First-principles data

Ca₂Ag₂PbSn₃ (Cm), 0.5 GPa
functional: PBEsol
K0: 57 GPa